Relaxed structures from a DFT study of CH3CHI adsorbed on Rh(111) precovered with 9.9 F per nm²

They can include metastable forms and reference structures, such as a clean host or a free molecule. Learned potentials proposed many of the starting structures, and made any amorphous part.

A slab (C2F10H4IRh64), relaxed in rev-vdW-DF2 with the first 32 atoms held:
81
Lattice="10.7803 0 0 -5.3901 9.336 0 0 0 25" pbc="T T F"
Rh 0 1.556 6
Rh 2.695 1.556 6
Rh 5.39 1.556 6
Rh 8.085 1.556 6
Rh -1.347 3.89 6
Rh 1.347 3.89 6
Rh 4.043 3.89 6
Rh 6.738 3.89 6
Rh -2.695 6.224 6
Rh 0 6.224 6
Rh 2.695 6.224 6
Rh 5.39 6.224 6
Rh -4.043 8.558 6
Rh -1.348 8.558 6
Rh 1.348 8.558 6
Rh 4.043 8.558 6
Rh 1.347 0.778 8.2
Rh 4.043 0.778 8.2
Rh 6.738 0.778 8.2
Rh 9.433 0.778 8.2
Rh 0 3.112 8.2
Rh 2.695 3.112 8.2
Rh 5.39 3.112 8.2
Rh 8.085 3.112 8.2
Rh -1.347 5.446 8.2
Rh 1.347 5.446 8.2
Rh 4.043 5.446 8.2
Rh 6.738 5.446 8.2
Rh -2.695 7.78 8.2
Rh 0 7.78 8.2
Rh 2.695 7.78 8.2
Rh 5.39 7.78 8.2
Rh -0.002 0.023 10.397
Rh 2.678 0.026 10.402
Rh 1.34 2.343 10.397
Rh 4.034 2.338 10.408
Rh 6.731 2.326 10.364
Rh 9.429 2.32 10.385
Rh -2.688 4.658 10.383
Rh 0.001 4.668 10.362
Rh 2.686 4.67 10.362
Rh 5.377 4.677 10.406
Rh -4.043 7.007 10.427
Rh -1.345 7.018 10.352
Rh 1.344 6.997 10.417
Rh 4.04 7.011 10.379
Rh 0 9.327 10.376
Rh 2.689 9.314 10.361
Rh 5.416 1.542 12.529
Rh 8.054 1.532 12.527
Rh -1.37 3.854 12.517
Rh 1.339 3.939 12.518
Rh 4.06 3.862 12.546
Rh 6.745 3.895 12.534
Rh -2.65 6.208 12.514
Rh -0.01 6.242 12.53
Rh 2.668 6.236 12.526
Rh -1.356 8.573 12.515
Rh 4.024 8.568 12.52
Rh -0.082 1.599 12.58
Rh 2.751 1.584 12.574
Rh 5.433 6.224 12.569
Rh -4.032 8.525 12.557
Rh 1.349 8.486 12.648
F 1.325 0.812 14.041
F 3.959 5.6 14.097
F -0.903 2.742 14.224
F 3.572 2.651 14.224
F -1.287 5.906 14.165
F 6.4 7.184 14.193
F 1.344 4.286 14.41
F -1.69 8.714 14.429
F 4.203 8.872 14.423
F 6.755 3.993 14.485
C 1.117 8.328 14.699
I 6.768 1.217 14.869
H 0.039 8.274 14.903
H 1.651 6.436 15.447
H 3.026 7.587 15.492
C 1.944 7.49 15.618
H 1.677 7.719 16.665

A slab (C2F10H4IRh64), relaxed in rev-vdW-DF2 with the first 32 atoms held:
81
Lattice="10.7803 0 0 -5.3901 9.336 0 0 0 25" pbc="T T F"
Rh 0 1.556 6
Rh 2.695 1.556 6
Rh 5.39 1.556 6
Rh 8.085 1.556 6
Rh -1.347 3.89 6
Rh 1.347 3.89 6
Rh 4.043 3.89 6
Rh 6.738 3.89 6
Rh -2.695 6.224 6
Rh 0 6.224 6
Rh 2.695 6.224 6
Rh 5.39 6.224 6
Rh -4.043 8.558 6
Rh -1.348 8.558 6
Rh 1.348 8.558 6
Rh 4.043 8.558 6
Rh 1.347 0.778 8.2
Rh 4.043 0.778 8.2
Rh 6.738 0.778 8.2
Rh 9.433 0.778 8.2
Rh 0 3.112 8.2
Rh 2.695 3.112 8.2
Rh 5.39 3.112 8.2
Rh 8.085 3.112 8.2
Rh -1.347 5.446 8.2
Rh 1.347 5.446 8.2
Rh 4.043 5.446 8.2
Rh 6.738 5.446 8.2
Rh -2.695 7.78 8.2
Rh 0 7.78 8.2
Rh 2.695 7.78 8.2
Rh 5.39 7.78 8.2
Rh 2.678 0.021 10.365
Rh 5.382 0.009 10.361
Rh 8.096 0.007 10.405
Rh -1.35 2.342 10.364
Rh 1.337 2.341 10.425
Rh 4.028 2.336 10.374
Rh 6.736 2.343 10.405
Rh -2.695 4.674 10.394
Rh -0.008 4.669 10.366
Rh 2.701 4.66 10.351
Rh 5.412 4.672 10.4
Rh -4.029 6.996 10.396
Rh -1.367 7.012 10.382
Rh 1.332 6.999 10.382
Rh 4.04 7.002 10.436
Rh -5.386 9.335 10.374
Rh 5.365 1.541 12.534
Rh 0.009 1.572 12.525
Rh 8.044 1.561 12.537
Rh -1.307 3.873 12.519
Rh 1.356 3.893 12.534
Rh 4.056 3.888 12.507
Rh 2.656 6.191 12.527
Rh -0.028 6.26 12.508
Rh 1.348 8.546 12.534
Rh -4.026 8.569 12.517
Rh -1.357 8.593 12.522
Rh 2.625 1.595 12.646
Rh 6.728 3.832 12.571
Rh 5.353 6.235 12.565
Rh -2.629 6.272 12.578
Rh 4.022 8.53 12.567
F 6.767 5.452 14.05
F 9.623 0.769 14.108
F 7.224 2.556 14.219
F 1.707 5.151 14.174
F -1.197 6.433 14.218
F 4.34 7.183 14.193
F -1.067 3.72 14.418
F 4.338 4.103 14.423
F -3.882 8.274 14.425
F 1.396 8.493 14.486
C 2.568 1.892 14.694
I 4.371 0.547 14.862
H 3.063 2.851 14.903
H 0.985 0.6 15.495
H 0.672 2.368 15.464
C 1.44 1.587 15.621
H 1.783 1.697 16.665

A slab (C2F10H4IRh64), relaxed in rev-vdW-DF2 with the first 32 atoms held:
81
Lattice="10.7803 0 0 -5.3901 9.336 0 0 0 25" pbc="T T F"
Rh 0 1.556 6
Rh 2.695 1.556 6
Rh 5.39 1.556 6
Rh 8.085 1.556 6
Rh -1.347 3.89 6
Rh 1.347 3.89 6
Rh 4.043 3.89 6
Rh 6.738 3.89 6
Rh -2.695 6.224 6
Rh 0 6.224 6
Rh 2.695 6.224 6
Rh 5.39 6.224 6
Rh -4.043 8.558 6
Rh -1.348 8.558 6
Rh 1.348 8.558 6
Rh 4.043 8.558 6
Rh 1.347 0.778 8.2
Rh 4.043 0.778 8.2
Rh 6.738 0.778 8.2
Rh 9.433 0.778 8.2
Rh 0 3.112 8.2
Rh 2.695 3.112 8.2
Rh 5.39 3.112 8.2
Rh 8.085 3.112 8.2
Rh -1.347 5.446 8.2
Rh 1.347 5.446 8.2
Rh 4.043 5.446 8.2
Rh 6.738 5.446 8.2
Rh -2.695 7.78 8.2
Rh 0 7.78 8.2
Rh 2.695 7.78 8.2
Rh 5.39 7.78 8.2
Rh 2.69 4.675 10.341
Rh 2.71 0.018 10.378
Rh 5.41 0.009 10.416
Rh 10.766 0.016 10.378
Rh 4.04 2.342 10.402
Rh 6.739 2.319 10.404
Rh 9.434 2.324 10.394
Rh 1.343 2.354 10.367
Rh -2.68 4.647 10.386
Rh 0.012 4.67 10.372
Rh 5.396 4.652 10.375
Rh -4.032 7.003 10.418
Rh -1.318 7.017 10.379
Rh 1.348 7.008 10.423
Rh 4.022 7.007 10.377
Rh 2.688 9.33 10.394
Rh -0.046 1.542 12.546
Rh 2.708 1.522 12.512
Rh 5.379 1.572 12.546
Rh -1.369 3.859 12.525
Rh 1.341 3.889 12.497
Rh 4.079 3.903 12.516
Rh 6.753 3.906 12.541
Rh -2.708 6.237 12.52
Rh 5.433 6.235 12.515
Rh -0.036 6.29 12.548
Rh 2.706 6.274 12.529
Rh -4.047 8.531 12.511
Rh 4.055 8.537 12.53
Rh -1.353 8.564 12.542
Rh 8.05 1.535 12.582
Rh 1.358 8.575 12.742
F 1.286 0.564 14.097
F 2.653 3.064 14.057
F 1.297 5.432 14.067
F 4.217 5.55 14.101
F -0.462 2.976 14.207
F -1.509 5.8 14.152
F 5.059 1.804 14.438
F 4.358 8.36 14.443
F 6.793 4.128 14.457
F -1.587 8.572 14.459
C 1.314 8.796 14.81
H 0.311 9.202 14.999
I 7.95 1.281 15.129
H 2.706 7.265 15.531
H 0.953 6.907 15.692
C 1.719 7.695 15.739
H 1.724 8.077 16.776

A slab (C2F10H4IRh64), relaxed in rev-vdW-DF2 with the first 32 atoms held:
81
Lattice="10.7803 0 0 -5.3901 9.336 0 0 0 25" pbc="T T F"
Rh 0 1.556 6
Rh 2.695 1.556 6
Rh 5.39 1.556 6
Rh 8.085 1.556 6
Rh -1.347 3.89 6
Rh 1.347 3.89 6
Rh 4.043 3.89 6
Rh 6.738 3.89 6
Rh -2.695 6.224 6
Rh 0 6.224 6
Rh 2.695 6.224 6
Rh 5.39 6.224 6
Rh -4.043 8.558 6
Rh -1.348 8.558 6
Rh 1.348 8.558 6
Rh 4.043 8.558 6
Rh 1.347 0.778 8.2
Rh 4.043 0.778 8.2
Rh 6.738 0.778 8.2
Rh 9.433 0.778 8.2
Rh 0 3.112 8.2
Rh 2.695 3.112 8.2
Rh 5.39 3.112 8.2
Rh 8.085 3.112 8.2
Rh -1.347 5.446 8.2
Rh 1.347 5.446 8.2
Rh 4.043 5.446 8.2
Rh 6.738 5.446 8.2
Rh -2.695 7.78 8.2
Rh 0 7.78 8.2
Rh 2.695 7.78 8.2
Rh 5.39 7.78 8.2
Rh 5.391 0.013 10.344
Rh -1.352 7.001 10.343
Rh 0.02 0.004 10.41
Rh 2.707 0.001 10.389
Rh -1.348 2.338 10.434
Rh 1.363 2.332 10.405
Rh 4.029 2.347 10.379
Rh 6.723 2.339 10.383
Rh -2.69 4.67 10.405
Rh 0.003 4.681 10.402
Rh 2.683 4.685 10.384
Rh 5.386 4.673 10.356
Rh -4.045 7.007 10.389
Rh 1.321 7.018 10.412
Rh 4.026 7.004 10.376
Rh 2.694 9.324 10.372
Rh 5.368 1.603 12.502
Rh 8.05 1.551 12.515
Rh 1.371 3.897 12.534
Rh -2.735 6.226 12.508
Rh 0.01 6.221 12.542
Rh 2.667 6.244 12.523
Rh 5.379 6.209 12.527
Rh 4.061 8.543 12.527
Rh -1.326 8.558 12.486
Rh 1.386 8.575 12.536
Rh -0.038 1.564 12.57
Rh 2.76 1.603 12.565
Rh -1.383 3.849 12.578
Rh 4.065 3.914 12.553
Rh -4.046 8.498 12.558
Rh 6.752 3.88 12.669
F 1.374 0.802 14.059
F -1.166 5.298 14.137
F -0.242 7.912 14.121
F 7.228 0.55 14.168
F 4.234 1.512 14.241
F -0.972 2.462 14.229
F -3.292 7.334 14.23
F 1.485 3.78 14.441
F 4.29 8.561 14.434
F 2.437 6.399 14.457
C 6.777 4.125 14.722
H 7.449 4.967 14.949
I 4.78 5.084 14.862
H 6.151 2.197 15.539
H 7.904 2.534 15.569
C 6.903 2.981 15.683
H 6.833 3.359 16.719

A slab (C2F10H4IRh64), relaxed in rev-vdW-DF2 with the first 32 atoms held:
81
Lattice="10.7803 0 0 -5.3901 9.336 0 0 0 25" pbc="T T F"
Rh 0 1.556 6
Rh 2.695 1.556 6
Rh 5.39 1.556 6
Rh 8.085 1.556 6
Rh -1.347 3.89 6
Rh 1.347 3.89 6
Rh 4.043 3.89 6
Rh 6.738 3.89 6
Rh -2.695 6.224 6
Rh 0 6.224 6
Rh 2.695 6.224 6
Rh 5.39 6.224 6
Rh -4.043 8.558 6
Rh -1.348 8.558 6
Rh 1.348 8.558 6
Rh 4.043 8.558 6
Rh 1.347 0.778 8.2
Rh 4.043 0.778 8.2
Rh 6.738 0.778 8.2
Rh 9.433 0.778 8.2
Rh 0 3.112 8.2
Rh 2.695 3.112 8.2
Rh 5.39 3.112 8.2
Rh 8.085 3.112 8.2
Rh -1.347 5.446 8.2
Rh 1.347 5.446 8.2
Rh 4.043 5.446 8.2
Rh 6.738 5.446 8.2
Rh -2.695 7.78 8.2
Rh 0 7.78 8.2
Rh 2.695 7.78 8.2
Rh 5.39 7.78 8.2
Rh -0.002 0.022 10.397
Rh 2.679 0.026 10.402
Rh 1.341 2.343 10.397
Rh 4.034 2.338 10.408
Rh 6.731 2.326 10.363
Rh 9.43 2.32 10.385
Rh -2.687 4.658 10.383
Rh 0.002 4.668 10.362
Rh 2.686 4.669 10.363
Rh 5.377 4.678 10.406
Rh -4.043 7.007 10.427
Rh -1.345 7.018 10.352
Rh 1.344 6.997 10.417
Rh 4.04 7.011 10.379
Rh 0 9.327 10.375
Rh 2.688 9.313 10.362
Rh 5.416 1.542 12.528
Rh 8.055 1.532 12.526
Rh -1.369 3.854 12.517
Rh 1.339 3.938 12.518
Rh 4.06 3.862 12.545
Rh 6.745 3.895 12.534
Rh -2.65 6.208 12.514
Rh -0.009 6.242 12.53
Rh 2.67 6.235 12.525
Rh -1.355 8.573 12.514
Rh 4.025 8.568 12.52
Rh -0.082 1.599 12.581
Rh 2.752 1.584 12.574
Rh 5.433 6.224 12.569
Rh -4.031 8.525 12.557
Rh 1.351 8.485 12.649
F 1.325 0.812 14.041
F 3.958 5.604 14.098
F -0.905 2.744 14.224
F 3.573 2.65 14.224
F -1.287 5.906 14.165
F 6.403 7.184 14.193
F 1.345 4.284 14.41
F -1.686 8.717 14.429
F 4.206 8.875 14.423
F 6.755 3.993 14.485
C 1.122 8.325 14.699
I 6.767 1.217 14.868
H 0.044 8.27 14.905
H 1.657 6.437 15.456
H 3.032 7.588 15.492
C 1.95 7.492 15.621
H 1.685 7.727 16.667

A slab (C2F10H4IRh64), relaxed in rev-vdW-DF2 with the first 32 atoms held:
81
Lattice="10.7803 0 0 -5.3901 9.336 0 0 0 25" pbc="T T F"
Rh 0 1.556 6
Rh 2.695 1.556 6
Rh 5.39 1.556 6
Rh 8.085 1.556 6
Rh -1.347 3.89 6
Rh 1.347 3.89 6
Rh 4.043 3.89 6
Rh 6.738 3.89 6
Rh -2.695 6.224 6
Rh 0 6.224 6
Rh 2.695 6.224 6
Rh 5.39 6.224 6
Rh -4.043 8.558 6
Rh -1.348 8.558 6
Rh 1.348 8.558 6
Rh 4.043 8.558 6
Rh 1.347 0.778 8.2
Rh 4.043 0.778 8.2
Rh 6.738 0.778 8.2
Rh 9.433 0.778 8.2
Rh 0 3.112 8.2
Rh 2.695 3.112 8.2
Rh 5.39 3.112 8.2
Rh 8.085 3.112 8.2
Rh -1.347 5.446 8.2
Rh 1.347 5.446 8.2
Rh 4.043 5.446 8.2
Rh 6.738 5.446 8.2
Rh -2.695 7.78 8.2
Rh 0 7.78 8.2
Rh 2.695 7.78 8.2
Rh 5.39 7.78 8.2
Rh 2.692 0.016 10.384
Rh 5.4 0.001 10.369
Rh 1.335 2.309 10.399
Rh 4.046 2.324 10.381
Rh 6.724 2.339 10.388
Rh 9.412 2.327 10.379
Rh -2.68 4.681 10.368
Rh 0.006 4.658 10.402
Rh 2.684 4.678 10.374
Rh 5.383 4.678 10.355
Rh -4.027 6.996 10.39
Rh -1.338 7.03 10.361
Rh 1.352 6.996 10.409
Rh 4.037 7.014 10.419
Rh 2.689 9.328 10.385
Rh 5.391 9.315 10.36
Rh -0.036 1.52 12.52
Rh 8.039 1.592 12.529
Rh -1.345 3.865 12.53
Rh 1.336 3.878 12.534
Rh 4.037 3.904 12.497
Rh 6.717 3.921 12.528
Rh -0.006 6.222 12.54
Rh -2.642 6.252 12.531
Rh -4.043 8.537 12.539
Rh 1.358 8.53 12.541
Rh 4.055 8.545 12.548
Rh -1.349 8.563 12.499
Rh 2.629 1.572 12.567
Rh 5.418 1.6 12.558
Rh 2.693 6.213 12.569
Rh 5.369 6.226 12.557
F 4.011 0.688 14.09
F 9.746 0.532 14.16
F 6.833 1.831 14.245
F 1.817 2.829 14.23
F -1.262 6.479 14.205
F 1.19 8.455 14.442
F -1.36 3.691 14.451
F 2.828 6.013 14.496
F -3.906 8.491 14.47
I 6.464 5.348 14.819
F 4.23 3.343 15.11
C 5.059 3.919 16.015
H 5.806 3.184 16.344
H 3.68 5.473 16.539
C 4.325 4.729 17.025
H 3.689 4.039 17.606
H 5.026 5.22 17.713
